Crystal	Space group	Case	Theory	Remark	Result
BrN<sub>3</sub>Pb	Pnma	C-for-N substitution (site 3 of 3), 1 in 24	revPBE0	doubtful	computed max. energy gap near E<sub>F</sub> 2.236 eV
Al<sub>2</sub>GaN<sub>6</sub>Sc<sub>3</sub>	P3m1	P-for-N substitution (site 6 of 6), 1 in 18	HSE06	-	computed max. energy gap near E<sub>F</sub> 3.590 eV; computed energy of the lowest unoccupied state relative to the highest occupied state 3.590 eV
Al<sub>4</sub>AsIn<sub>2</sub>Sb<sub>5</sub>	P1	Mg-for-In substitution (next to 1 As and 3 Sb), 1 in 4	HSE06	-	computed max. energy gap near E<sub>F</sub> 0.796 eV; computed energy of the lowest unoccupied state relative to the highest occupied state 0.000 eV
Al<sub>2</sub>In<sub>5</sub>Sb<sub>6</sub>Si	P1	middle pair	HSE06	-	computed max. energy gap near E<sub>F</sub> 0.833 eV; computed energy of the lowest unoccupied state relative to the highest occupied state 0.000 eV